Simulation summary

Task: estimate the r2SCAN result for La4InTe3 (I4/mmm).
Answer: lattice constant a 6.518 Å, lattice constant c 13.08 Å, density 6.296 g/cm³, mean distance to the nearest neighbour 3.252 Å and shortest distance between two atoms 3.241 Å

Task: estimate the LDA result for Nb_V^0 in VNbO4 (P-6m2) (24-site supercell).
Answer: density of states within about 0.4 eV of the Fermi level 0.582 states/eV per atom, spin polarisation near the Fermi level -6.54 %, net spin moment of the cell 1.495 μB and largest spin moment on one atom 0.494 μB